Compound & Symmetry & Case & Theory & Result \\
\hline
(0001) trigonal LiMgCr$_{6}$GaC$_{3}$ surface & P312 & - & DFT (r2SCAN) & γ$_{surf}$ 1.25 J/m² \\
CaPd4Ga3 & P63/mmc & (10-15) surface & DFT (r2SCAN) & γ$_{surf}$ 1.08 J/m² \\
orthorhombic Ca$_{2}$SnS$_{4}$ (calcium tin sulfide) & Pbam & - & r2SCAN+rVV10 & fully quasi-harmonic mean linear thermal expansivity at T = 300 K computed with r2SCAN 13.7 10⁻⁶/K; degree of cancellation of the positive thermal expansivity contribution by negative-γ phonon modes at T = 300 K (r2SCAN meta-GGA) 0.00 % \\
orthorhombic MgNiFeSnSe$_{4}$ & Pmmn & - & r2SCAN+rVV10 & magnetic moment per atom 0.00 μB per atom \\
tetragonal Cs$_{3}$PdO$_{2}$ (cesium palladium oxide) & P4$_{2}$/mnm & gap: HSE06, wavelength: 589, thickness: 500 & r2SCAN with independent particles and HSE06's gap, at long wavelengths & zero-frequency IPA refractive index n(0) 1.97; independent-particle birefringence Δn in the long-wavelength limit 0.108 \\
LaTiAs2 & P3 & - & r2SCAN+rVV10 & theoretical bandgap 0.00 eV \\
tetragonal YCo$_{3}$Si (yttrium cobalt silicide) & P4/nmm & - & DFT (r2SCAN) & V/N 14.5 Å³/atom \\
monoclinic TiMn$_{3}$RuP$_{4}$ (titanium manganese ruthenium phosphide) & C2/m & - & r2SCAN+rVV10 & highest magnetic moment on any atom 3.35 μ_B; magnetic polarization J 0.02 T; absolute spin polarisation at the Fermi level 28 %; magnetic energy difference ΔE = E$_{other}$ − E$_{FM}$ (lowest-energy other order) -56 meV per magnetic atom \\